Calculated properties

| Compound | Space group | Theory | Bulk modulus B_0 [GPa] |
|---|---|---|---|
| trigonal YGaN2 | P3m1 | DFT-PBEsol | 130 |